Simulation summary

With r²SCAN, we obtain for Ru substituting for Si at the (211) twin boundary in C11b WSi2 (one solute atom per 0.85 nm²) (remark: not checked against measurements) a change in Griffith work of interfacial separation per solute atom (Rice-Wang, negative if embrittling), solute at the energetically preferred site on either fracture surface of -0.03 eV, a Δ(2γ_int), solute at its most stable site on either fracture surface of -0.01 J/m^2 and a segregation energy at the free surface for the solute in its preferred site on either fracture surface, zero at a substitutional site in bulk WSi2 (negative = segregates) of -2.83 eV.

Calculations on the Sb monomer at an A step (square microfacet) on Co(0001) with r2SCAN+rVV10 (remark: this method missed its lab check on barriers) yield a diffusion barrier for hops on the terrace above the step of 0.050 eV, an activation energy for adatom hopping along the foot of the step of 0.338 eV, a step-descent barrier by hopping, from the upper step edge of 0.751 eV, an Ehrlich–Schwoebel barrier for hopping (step-descent saddle energy minus terrace saddle energy) of 0.650 eV, an activation energy for step descent via the exchange mechanism, starting at the upper edge of 0.243 eV and a ΔEES for the exchange mechanism, ETS(descent) − ETS(terrace) of 0.142 eV.

With HSE, we obtain for S on Zn's site in zinc-blende ZnS (F-43m) (in its lowest form at each charge) (remark: not checked against measurements) a defect level E(0/-1) − Ev, hydrostatic strain with ΔV/V₀ = -1.5% of 1.996 eV, a defect level E(0/-1) − Ev, hydrostatic strain with ΔV/V₀ = +1.5% of 1.983 eV, a (0/-1) transition level above the valence band maximum under -2% biaxial (001) in-plane strain, for the lowest-energy orientation of 2.033 eV, a (0/-1) transition level above the valence band maximum under +2% biaxial (001) in-plane strain, for the lowest-energy orientation of 1.919 eV, a thermodynamic transition level (0/-1) relative to the valence band maximum, uniaxial stress along [110] giving -1% strain, energetically preferred orientation of 2.004 eV and a thermodynamic transition level (0/-1) relative to the valence band maximum, uniaxial stress along [110] giving +1% strain, energetically preferred orientation of 1.953 eV.

With rev-vdW-DF2, we obtain for the band of the umbrella of CH3 bonded to Si (3 modes per cell) at the reacting site before the step O-SiMe3* + Sn(NMe2)4 → O-Sn(NMe2)3* + SiMe3(NMe2) (earlier: SiMe3(NMe2) binds at O-H and loses NMe2 as HNMe2) on SiO2(101) (α-cristobalite, 4.9 single silanols/nm²) (cell area 1.6 nm²) (remark: not checked against measurements) an absolute IR intensity A per cell (E-field perpendicular to the surface) of 16 km/mol.

Calculations on hexagonal gallium monosulfide (P6_3/mmc, hexagonal) (β-GaS-type phase, tensile loading in the [0001] direction, all other stresses zero) with optB88-vdW (remark: not checked against measurements) yield an engineering strain at the peak of the tensile stress–strain curve of 8.8 %.

Calculations on an O atom (neighbours Ga at 1.87 Å (which has 5 O), Zn at 1.90 Å (3 O), Ga at 1.92 Å (6 O)) in non-crystalline Ga-Zn oxide of metal composition Ga:Zn = 5:1 (defect-free quenched configuration #4, spectral broadening 1 eV, measured ZnO peak used as the energy calibration standard) with r2SCAN with half a core hole (remark: not checked against measurements; a learned potential made the glass) yield an O K-edge XANES peak height (absolute cross section, peak 1 of 3) of 1.07 Mb, an O K-edge XAS peak cross-section (peak 2 of 3) of 0.97 Mb and a σ_peak (O K-edge XAS, peak 3 of 3) of 0.45 Mb.

Calculations on the gas-phase silylation CuI + Si2Cl6 → Cu(SiCl3) + SiCl3I with CCSD(T)//ωB97X-D3(BJ) (remark: not checked against measurements; the saddle lies below the separated products; its basis overbinds saddles with such heavy atoms, so the barrier is probably too low) yield an activation enthalpy ΔH‡ at 298 K for the singlet pathway from isolated reactants of -1.7 kJ/mol.

With rev-vdW-DF2, we obtain for atomic I adsorbed on Al-terminated D023-ZrAl3(110) (remark: this method missed its lab check on binding energies) a harmonic ΔG_ads at 200 °C, 10 Pa of -2.12 eV, a harmonic ΔG_ads at 300 °C, 10 Pa of -1.92 eV and a harmonic ΔG_ads at 400 °C, 10 Pa of -1.71 eV.

Calculations on the gas-phase dissociation LaCl2(NEt2)⁺ → LaCl(NEt2) + Cl⁺ with ωB97M-V//ωB97X-D3(BJ) (remark: not checked against measurements) yield a dissociation energy at 0 K of 11.05 eV.

Calculations on the complex formed by N substituting for O and Ga substituting for In in bixbyite indium sesquioxide (q = +2, S = 1/2, 6-fold coordinated In site with a mean O–In distance of 2.19 Å, approximate C1 symmetry) with HSE yield a total gallium spin population of 0.00 electrons, a total indium spin population of 0.02 electrons, a total nitrogen spin population of 0.71 electrons and a total oxygen spin population of 0.27 electrons.

With r2SCAN molecular dynamics, we obtain for the recoil ejection of HCl from the surface of reconstructed OH-terminated amorphous Al2O3 after addition of HCl at 7.2 per nm² (0.3336 eV recoil of HCl as a whole along the outward surface normal, no covalent bonds to the surface, Cl outermost, 1.11 nm² cell, 0 K, single trajectory) (remark: may be off, as the trajectory didn't conserve energy well; a learned potential made the glass) a mag. moment on the HCl (atomic spheres, 40.3 fs) of 0.00 Bohr magnetons, a mag. moment on the HCl (atomic spheres, 83.8 fs) of 0.00 Bohr magnetons, a mag. moment on the HCl (atomic spheres, 134.8 fs) of 0.00 Bohr magnetons, a mag. moment on the HCl (atomic spheres, 191.8 fs) of 0.00 Bohr magnetons and a mag. moment on the HCl (atomic spheres, 254.8 fs) of 0.00 Bohr magnetons.

With r2SCAN+rVV10, we obtain for a wurtzite Al0.67Sc0.33N(0001) film sandwiched between two Pt(111) electrodes under short-circuit boundary conditions (t = 8 cation planes, chain-ordered alloy with zigzag chains of the less abundant cation, fcc Pt lattice-matched to the film by strain, abrupt single-domain model, 1 ML Mo replacing the outermost electrode plane at the top interface, P away from the top interface) (remark: not checked against measurements; an electrode reconstructed) a ΔΦBn at the top interface vs. the unmodified interface of -1.08 eV.

With DD-RSH-CAM, we obtain for Ar in an interstitial position in inverse spinel dizinc stannate (P4_122, tetragonal) (remark: the guest may have taken a host atom's site) a closest argon–zinc distance, charge state +2 of 2.57 angstrom.

Calculations on gaseous MoO2(NH2) (name: amidodioxomolybdenum) with binary-encounter-Bethe (BEB) theory on G0W0 levels//ωB97X-D3(BJ) (remark: not checked against measurements) yield a total electron impact ionisation cross-section at 10 eV of 0.0768 Å², a total electron impact ionisation cross-section at 12 eV of 0.345 Å², a total electron impact ionisation cross-section at 15 eV of 1.45 Å², a total electron impact ionisation cross-section at 20 eV of 3.69 Å², a total electron impact ionisation cross-section at 30 eV of 6.81 Å² and a total electron impact ionisation cross-section at 50 eV of 9.61 Å².

With harmonic transition-state theory on rev-vdW-DF2, we obtain for the reaction Ru(tmm)(CO)3* → Ru(CO)3* + tmm* on Al/Ru-terminated RuAl(110) (tmm: trimethylenemethane) (remark: this method missed its lab check on barriers; a pose with a barely broken bond is lower; DFT didn't follow the whole path) a log10 of the forward rate constant in s⁻¹ at 200 °C of 11.1, a log10 of the forward rate constant in s⁻¹ at 300 °C of 11.4 and a log10 of the forward rate constant in s⁻¹ at 400 °C of 11.6.

Calculations on DB_In (back bonds to 2 P + 1 O) near the Al2O3/InP interface on the In-terminated (001) face of InP (0.5 Å into the InP from interface 1, the upper cation-terminated (001) face of InP against Al2O3, total charge +1, reaction: In-H → bare In + H in a nearby bond) with HSE (remark: one path at one site in one model; the bonds that change differ from those named; not checked against measurements) yield a barrier height for the reverse reaction of 0.74 eV.

With PBEsol ΔSCF on r2SCAN+rVV10 geometries, we obtain for a Ti atom (in Cl2HOTi; bonded to O and 2 Cl, and to 2 O of the surface) of the adsorbed product of the step O-TiCl3* + H2O → O-TiCl2(OH)* + HCl (earlier: TiCl4 binds at O-H and loses Cl as HCl) on a-InGaZnO4 with OH coverage of 6.9 nm⁻² (0.86 nm⁻² coverage) (remark: its lab check passed, but had no case like this; one small patch, and a learned potential made the glass; the surface is metastable, as it has a lower form; its calibration, in a metal, may not carry over; the product may have lower forms; less sure, as electrons probably drifted into a level that the hole pulls down; less sure for a transition metal in a compound) a BE(Ti 2p3/2) relative to E_vac of the surface prior to adsorption (single-line experimental calibration) of 462.27 eV.

Calculations on the reaction AlH2(EtCp)* → AlH2* + (EtCp)* on Al-terminated NiAl(100) with harmonic transition-state theory on optB88-vdW//rev-vdW-DF2 (remark: the same calculation in rev-vdW-DF2 missed its lab check on barriers; the barrier may be far too high, as the top wasn't joined to the reactant; no saddle, as the path falls straight to the products) yield a log10 of the reverse rate constant in s⁻¹ at 300 °C, per site at unit coverages of 4.6 and a log₁₀ of the surface reaction probability per collision from the gas phase at 300 °C of 0.0.

Calculations on a Zn atom (bonded to 4 O; 3.83 Å from the defect) at interstitial H (charge +1; as a hydroxyl; nearest metals Zn at 2.3 Å, Zn at 2.3 Å, Zn at 2.6 Å, Zn at 2.6 Å and Zn at 2.7 Å) in non-crystalline In-Zn oxide of metal composition In:Zn = 1:5 with r²SCAN (remark: such values missed their lab check; a learned potential made the glass) yield a ⁶⁷Zn C_Q of 6.0 MHz and a η (EFG) of 0.58.

Calculations on a Ga atom (bonded to 4 O; 3.20 Å from the defect) at interstitial H (charge -1; as a hydroxyl; nearest metals Ga at 2.5 Å, Ga at 2.5 Å, Ga at 2.7 Å, Ga at 3.2 Å and Ga at 3.2 Å) in amorphous Ga2O3 (a-Ga2O3) with r²SCAN (remark: not checked against measurements; a learned potential made the glass; metals trap two of the electrons; without the cell's charged background, about 0.2 eV higher per unit of positive charge; with the core hole its sign may differ) yield an initial-state gallium 1s core-electron binding energy minus its mean value in the film without defects of -0.12 eV and an initial-state Ga 1s core-level binding energy shift relative to the same atom in the defect-free structure of -0.04 eV.

Calculations on a Cl atom (bonded to Si of the surface; one of 2 alike) of reacted Cl2 (split into 2 × Cl (on Si)) on bare (0001) β-Si3N4 (0.67 nm⁻² coverage) with PBEsol ΔSCF on r2SCAN+rVV10 geometries (remark: its lab check passed, but had no case like this; the surface is metastable, as it has a lower form; other products may be lower) yield a BE(Cl 2p3/2) relative to E_vac of the surface prior to adsorption (single-line experimental calibration) of 204.40 eV.

Calculations on an interstitially incorporated O2 molecule in amorphous gallium-zinc oxide (Ga:Zn molar ratio of 2:1) (at a void-edge site hosting molecular O2 (S = 1) at q = 0, neither O coordinated to a metal) with HSE (remark: a learned potential made the glass; not checked against measurements, and a related check on crystals missed; one site in one model) yield an effective correlation energy U of -0.35 eV.

Calculations on a silicon vacancy close to the interface between an Al2O3 overlayer and 4H-SiC(0001) (d = 0.8 Å into 4H-SiC at interface 1 (Si face (0001) facing Al2O3), bonds to 3 C + 1 O) with HISS (remark: one site in one model; a metastable level in HSE06; the defect moves or rebonds away from this site; a broken-symmetry spin state; the same calculation in HSE06 missed its lab check) yield an ε(+1/0) − E_VBM, 4H-SiC of 2.61 eV.

With r²SCAN, we obtain for Cu substituting for La in hexagonal lanthanum(III) oxide (spin magnetic moments of 0 and 1 μB in charge states 0 and -1, respectively) (remark: it has rearranged away from the named sites; the host also self-traps holes; such barriers missed their lab check, and real ones can be far lower) a classical barrier for hole capture at charge state -1 (configuration-coordinate diagram) of 0.02 eV and a hole capture barrier from Marcus theory (initial charge state -1) of 0.01 eV.

With r²SCAN, we obtain for an extra Ir atom in amorphous La2Si2O7 (charge -1, mean over cells' lowest sites) (remark: this method missed its lab check; a learned potential made the glass) a nearest-neighbour distance from Ir of 2.04 angstrom.

Calculations on the complex formed by the C self-interstitial and P substituting for C in 4H-carborundum (P6_3mc, hexagonal) (quasi-cubic (k) C site, total magnetic moment 1 μB for q = +2 and 0 μB for q = +1, metastable configuration for q = +1) with HSE (remark: the pair isn't bound at some charges; other motions may carry the capture; such barriers missed their lab check, and real ones can be far lower) yield a Marcus barrier for electron capture in charge state +2 of 0.95 eV.

With harmonic transition-state theory on optB88-vdW//rev-vdW-DF2, we obtain for the elementary step Rh(cyclo[C(CHCH3)CHCHCHCH])(CHD)* → Rh(CHD)* + cyclo[C(CHCH3)CHCHCHCH]* over Rh(100) (chd: 1,3-cyclohexadiene) (remark: the same calculation in rev-vdW-DF2 missed its lab check on barriers; the barrier may be far too high, as the path may not begin at the reactant's lowest pose; the path may not begin at the reactant's pose; DFT didn't follow the whole path) a log10 of the reverse rate constant in s⁻¹ at 300 °C, per site at unit coverages of 7.4.

With HSE, we obtain for an O vacancy with added F near the interface of amorphous ZrO2 on amorphous Al2O3 (0.1 Å into the amorphous Al2O3 from interface 1) (remark: one site in one model) a total spin moment in charge state +2 of 1 Bohr magnetons, a nearest-neighbour distance of the F atom (F–Zr), q = +2 of 2.177 angstrom, a net atomic charge on the F atom from IAO population analysis, charge state +2 of -0.52 e and a peak single-atom spin from Hirshfeld population analysis, on O, in the +2 charge state of 0.67 Bohr magnetons.

Calculations on the third transition state in the aqueous cleavage of the Sn-O bond of Sn(OH)3-OIn(OH)2(H2O) (a cluster model of an oxide of In, Ga, Zn or Sn, such as IGZO or ITO) by HF with H3O⁺ (3 further explicit waters, etchant at 1 mol/L, its parts already together, a path on which the metal first binds the new group; at this point: Sn-O breaks) with B3LYP-D4/C-PCM yield a tin–oxygen separation along the bond to the leaving group of 2.867 angstrom and an imaginary-mode frequency νi (magnitude) of 112 cm-1.

Calculations on the gas-phase protolysis Ti(N(CH3)2)2Cl2 + HCOOH → Ti(N(CH3)2)(HCOO)Cl2 + HN(CH3)2 with ωB97X-D3(BJ) yield a new Ti–O bond length in the first product of 2.10 angstrom, a Mayer bond order between the newly bonded Ti and O atoms in the first product of 1.11, a partial atomic charge (Hirshfeld) on Ti in product 1 of 0.48 e, a H–N internuclear separation for the new bond in the second-listed product of 1.01 angstrom and a Mayer bond order between the newly bonded H and N atoms in the second product of 0.98.

With rev-vdW-DF2, we obtain for adsorbed CCCHCCF on θ-CuAl2(101) with mixed Al/Cu termination a nearest surface Cu distance from adsorbate C of 2.08 angstrom, a nearest surface Al distance from adsorbate C of 2.02 angstrom, a length of the longest C-C bond within the adsorbed species of 1.46 angstrom, a C–H bond length in the adsorbate of 1.09 angstrom and a C–F bond length in the adsorbate of 1.38 angstrom.

Calculations on the decomposition of SiH3Cl* to SiH2Cl* + H* over silicon-terminated Mo3Si(110) with preadsorbed chlorine (8.9 atoms/nm²) (surface cell area 1.35 nm²) with r2SCAN+rVV10//rev-vdW-DF2 (remark: the same calculation in rev-vdW-DF2 missed its lab check on clean surfaces' barriers; the saddle has no imaginary mode on a rigid slab; the layer rearranges into a higher form than its reference, and a lower one may exist; DFT didn't follow the whole path; it binds differently on the clean surface) yield an ETS(covered) − ETS(clean), both relative to the gas phase of 2.38 eV.